1. Sc10TaGe5 (C2/m), close pair: HISS (remark: doubtful: it includes the strain energy of another functional's geometry) pairwise interaction energy ΔE_int (positive = repulsive) -0.489 eV
2. Al21Si2P10As9 (P1), intermediate pair configuration: TPSS (remark: doubtful: it includes the strain energy of another functional's geometry) pairwise interaction energy ΔE_int (positive = repulsive) -0.080 eV
3. Ca9Ag18Cd2Ga16 (I4mm), close pair: HSE06 hybrid DFT (remark: doubtful: it includes the strain energy of another functional's geometry) pairwise interaction energy ΔE_int (positive = repulsive) -0.037 eV
4. ZrV9Mo2Si4 (P1), near pair: DFT (PBEsol) (remark: doubtful: the cells may differ in a second way, such as a distortion that only some of them made, so their differences needn't come from the stated change) pairwise interaction energy ΔE_int (positive = repulsive) -0.510 eV